Calculated properties

formula, system, functional, conduction band minimum below the vacuum level [eV]
SbAsO3, two-dimensional structure, r²SCAN+D3(BJ)-ATM, 1.73